hcp Mg (P63/mmc), Ag substituting for Mg, 6.25% Ag by GGA-PBE => density of electronic states g(E) within roughly 0.4 eV on either side of the Fermi level 0.390 states/eV per atom
trigonal WSiC2 (P3m1, no. 156), indium on the tungsten site (site 2 of 2), 25% In doping by GGA-PBEsol => density of electronic states g(E) within roughly 0.4 eV on either side of the Fermi level 0.285 states/eV per atom